clean Mo(110) surface, surface Mo atom (bonded to 10 Mo, and to Cl and W of the adsorbate; 0.1 Å above the adsorbate-free surface's top heavy atom) beside the adsorbed product of the step WCl5 → WCl4* + Cl*, adsorbed at an areal density of 0.89/nm² by r2SCAN+rVV10 (remark: the product may have lower forms) -> smallest bond length d(Mo–Mo) 2.62 angstrom, longest Mo–Mo bond 3.18 angstrom, distance from surface Mo to the bonded Cl atom of the adsorbate 2.53 angstrom, distance from surface Mo to the bonded W atom of the adsorbate 3.16 angstrom